crystal	space group	system	theory	result
Sc2 Si1 Te5 Y3	C2/m, #12	(010) biaxial strain, ε = -0.8%	DFT (LDA)	density of states within about 0.4 eV of the Fermi level 0.305 states/eV per atom
F6 Li1 Ta1	P42/mcm, #132	-	PET-MAD-S 1.6 (machine-learned potential)	shear modulus (Hill average) 11.70 GPa; Young's modulus (Hill average) 31.67 GPa; elastic constant C11 80.33 GPa; elastic constant C12 20.72 GPa; elastic constant C13 17.46 GPa; elastic constant C33 57.51 GPa